Computed values

Crystal	Space group	System	Theory	Remark	Result
a 5-layer stack of WS2 in AbA BcB AbA BaB AcA stacking	-	sites lettered from the bottom, anions in capitals	rev-vdW-DF2	not checked against measurements	mean electrostatic potential at layer 2's atoms minus layer 1's (from the bottom) -51.5 mV; mean electrostatic potential at layer 3's atoms minus layer 2's (from the bottom) 59.9 mV; mean electrostatic potential at layer 4's atoms minus layer 3's (from the bottom) -0.1 mV; mean electrostatic potential at layer 5's atoms minus layer 4's (from the bottom) -68.3 mV
a-Si2N2O	-	one N2 molecule, passing through one cell's bottleneck, a ring of 6 Si, 5 N and 1 O, centre 1.88 Å from the closest atom of the undisturbed matrix, closest approach of guest N to host O 2.18 Å	transition-state theory on r2SCAN+rVV10	not checked against measurements; a learned potential made the glass; for the intact gas, which may also react with the glass; uncertain by an order of magnitude or more; a real film may be far more permeable	log10 of the permeability in mol/(m s Pa) (that cell's, dilute gas, 25 °C) -71.2; log10 of the permeability in mol/(m s Pa) (that cell's, dilute gas, 200 °C) -50.7; log10 of the permeability in mol/(m s Pa) (that cell's, dilute gas, 400 °C) -40.3; log10 of the permeability in mol/(m s Pa) (that cell's, dilute gas, 900 °C) -29.6
RuSi	Pm-3m	in tension along [110], other stresses relaxed	RPBE	past the first instability in r2SCAN	true tensile stress (at 22.5% tensile strain) 28.7 GPa; true tensile stress (at 25% tensile strain) 28.7 GPa; true tensile stress (at 27.5% tensile strain) 28.4 GPa; true tensile stress (at 30% tensile strain) 27.9 GPa
Ti(C2H5)F3 on Al-terminated gamma-TiAl(110)	-	-	rev-vdW-DF2	-	net Bader charge on the adsorbate -1.89 e; work function change on adsorption (one adsorbate per 1.37 nm²) -0.16 eV; highest harmonic wavenumber of the adsorbate 3043 cm-1
β-Si3N4	P63/m	phosphorus–phosphorus complex (P_Si–P_Si), charge +1, spin 1/2, about C1 symmetry, nucleus: P with 4 N at 1.68 to 2.08 Å, part of the defect and with the most spin	PBEsol on HSE06 geometries	this charge is never the stable one; the isotropic part lacks core polarization; in a test radical the isotropic part was over 25% off the all-electron value	isotropic ³¹P hyperfine coupling a 2978 MHz; axial ³¹P hyperfine coupling b (A∥ = a + 2b) 132 MHz
m-phase Hf0.5Zr0.5O2 (P21/c), Y dopant at 6.25% of cation sites, O vacancies at 1.56% (charge-compensating) and 1.56% (uncompensated) of O sites	-	zero stress, one Hf15Zr15Y2O62 special quasirandom structure (SQS)	HSE06 on r2SCAN+rVV10 geometries	not checked against measurements; a structure wasn't relaxed in its final electronic state	energy relative to the polar Pca21 phase -50.8 meV per formula unit
Ga vacancy near the interface of Al2O3 on GaN(0001)	-	GaN side of interface 1, the Ga-face (0001) of GaN facing Al2O3, 6.1 Å in, 4 N neighbours	HSE06	one site in one model; this method missed its lab check	vertical level above valence band of GaN (charge -1 to -2) 2.47 eV; relaxation energy after the vertical transition (charge -1 to -2) 0.63 eV; vertical level above valence band of GaN (charge -2 to -1) 1.29 eV; relaxation energy after the vertical transition (charge -2 to -1) 0.55 eV; mass-weighted displacement ΔQ between the charge states (-1/-2) 1.9 amu^½ Å
Al(CH3)* on Ni(111)	-	surface cell area 0.85 nm²	r2SCAN+rVV10//rev-vdW-DF2	not checked against measurements	mean formation energy per adsorbate (1.2 per nm², against Al(s), CH4(g) and H2(g)) -0.79 eV; mean formation energy per adsorbate (3.5 per nm², against Al(s), CH4(g) and H2(g)) -0.90 eV; mean formation energy per adsorbate (4.7 per nm², against Al(s), CH4(g) and H2(g)) -0.92 eV; mean formation energy per adsorbate (5.9 per nm², against Al(s), CH4(g) and H2(g)) -0.95 eV; mean formation energy per adsorbate (7.1 per nm², against Al(s), CH4(g) and H2(g)) -0.96 eV; mean formation energy per adsorbate (8.3 per nm², against Al(s), CH4(g) and H2(g)) -0.91 eV
reaction Ir(EtCp)(CO)2* + O* → Ir(CO)2* + cyclo[C(CH2CH3)(O)CHCHCHCH]* on Ir(111)	-	-	RPBE//rev-vdW-DF2	this method puts whole depositions too far uphill	reaction energy (each species adsorbed separately) -0.29 eV
gas-phase ion-pair formation e⁻ + TiMeF3 → TiMeF2⁺ + F⁻ + e⁻	-	-	r2SCAN-D4//ωB97X-D3(BJ)	not checked against measurements	thermochemical threshold energy at 0 K 11.07 eV
amorphous Ga2O3	-	O atom (bonded to 3 Ga; 3.62 Å from the defect) at an O vacancy holding one H (charge -1; as H on metal; the missing O was bonded to 4 Ga; nearest metals Ga at 1.2 Å, Ga at 1.5 Å, Ga at 3.2 Å, Ga at 3.4 Å and Ga at 3.4 Å)	HSE06 on r2SCAN geometries	such values missed their lab check; a learned potential made the glass; metals trap two of the electrons, and in HSE06 such forms are almost never as stable as charge +1	quadrupole coupling C_Q of ¹⁷O 4.49 MHz
a-Si4O5N2	-	one NH3 molecule, bottleneck geometry for a single cell: centre to nearest atom of the empty glass 2.03 Å, ring composition 7 Si, 3 N and 4 O, shortest guest–glass separation H···O 1.94 Å	PBE0-D3(BJ) on r2SCAN+rVV10 geometries	not checked against measurements; a learned potential made the glass; a lower path may be missing	barrier to permeation (highest point of the easiest path through the glass, relative to the free gas) 1.47 eV; barrier to diffusion (highest point of the easiest path through the glass, relative to the lowest site) 2.31 eV